Hf5NbN6 in P2/m by PBEsol -> N(E) within ~0.4 eV of EF 0.304 states/eV per atom